1. dissociative electron capture by gaseous SiH3F to give SiH2F⁻ and atomic hydrogen: ωB97M-V//ωB97X-D3(BJ) (remark: not checked against measurements) thermochemical onset at 0 K 2.46 eV
2. Co adatom on free-standing 1L 1H-WSe2 with one top-face Se atom exchanged for O, TS for passing through the sheet: r2SCAN+rVV10 deformation energy of the sheet 3.01 eV
3. reaction Ru(chd)(CO)3* + O* → Ru(cyclo[CH2CHCHCHCHCH])(CO)3* + OH* on Ru(10-11), chd: 1,3-cyclohexadiene: harmonic transition-state theory on r2SCAN+rVV10//rev-vdW-DF2 (remark: the same calculation in rev-vdW-DF2 missed its lab check on barriers; a lower path, on which other bonds change too, may exist) log10(kf/s⁻¹) at 200 °C, per site at unit coverages -2.6, log10(kf/s⁻¹) at 300 °C, per site at unit coverages 0.1, log10(kf/s⁻¹) at 400 °C, per site at unit coverages 2.0, log10 kb (s⁻¹ per site, unit coverages) at 300 °C 0.2
4. beta-Ga2O3 (space group C2/m), Ca(Ga) defect, 4i site, CN = 6 (O), mean d = 2.00 Å: DD-RSH-CAM (remark: a lower state may be missing; this method missed its lab check on levels) PL FWHM (300 K, electron capture, initial charge 0) 0.72 eV
5. elementary step CH2CH* + * → C2H2* + H* on tetragonal WSi2(112) with Si termination: optB88-vdW//rev-vdW-DF2 (remark: not checked against measurements) reaction energy with each species adsorbed separately 0.04 eV
6. amorphous InGaZnO_x (In/Ga/Zn molar ratio 4/2/3), O atom (of a hydroxyl; neighbours Zn at 1.94 Å (which has 5 O), In at 2.11 Å (5 O); H at 1.017 Å; 1.02 Å from the defect) at interstitial H (charge +1; as a hydroxyl; nearest metals Zn at 2.3 Å, In at 2.4 Å, Ga at 2.5 Å, Zn at 2.7 Å and In at 3.0 Å): HSE06 on r2SCAN geometries (remark: such values missed their lab check; a learned potential made the glass; includes a lasting rearrangement of the glass) ¹⁷O quadrupolar coupling constant C_Q 4.58 MHz, η (EFG) 0.15
7. the gas-phase dissociative electron attachment e⁻ + AlH(nPr) → Al(nPr) + H⁻: PBE0-D3(BJ)//ωB97X-D3(BJ) (remark: not checked against measurements) thermochemical onset at 0 K 1.48 eV
8. gaseous GeCl3(OH)⁺, doublet, cation of: trichloro(hydroxy)germane: ωB97X-D3(BJ) widest Cl–Ge–O angle 121 deg
9. 4H-SiC (space group P6₃mc) in which Bi replaces 6.25% of the C atoms (3.0×10²¹ cm⁻³), periodic supercell, dopant charge state q = 0, h site next to 4 Si, undoped r2SCAN cell parameters, site point group 3m, SOC not included: HSE06 on r2SCAN geometries (remark: not checked against measurements; another form is close in energy, and other methods may prefer it; the valence band edge is ill-defined) calculated mean energy of the third-lowest minority-spin impurity band in the gap (above the valence band edge) 2.23 eV, calculated bottom of the third-lowest minority-spin impurity band in the gap (above the valence band edge) 2.04 eV, calculated top of the third-lowest minority-spin impurity band in the gap (above the valence band edge) 2.78 eV, filling of the third-lowest minority-spin impurity band in the gap 33 %, share on Bi of the third-lowest minority-spin impurity band in the gap 37 %, share on Bi's neighbors of the third-lowest minority-spin impurity band in the gap 22 %
10. the gas-phase ion-pair formation e⁻ + Sn(OH)(OiPr) → Sn(OiPr)⁺ + OH⁻ + e⁻: r2SCAN-D4//ωB97X-D3(BJ) (remark: not checked against measurements) thermochemical onset at 0 K 8.76 eV
11. gas-phase electron–AlHF2 collision process yielding the AlF2⁺ fragment ion, a neutral H atom and 2 free electrons: PBE0-D3(BJ)//ωB97X-D3(BJ) (remark: not checked against measurements) thermochemical onset at 0 K 12.23 eV
12. dissociative electron capture by gaseous Rh(O)H2 to give Rh(O)H⁻ and atomic hydrogen: r2SCAN-D4//ωB97X-D3(BJ) (remark: not checked against measurements; a ground state's spin is unsure) thermochemical onset at 0 K 0.83 eV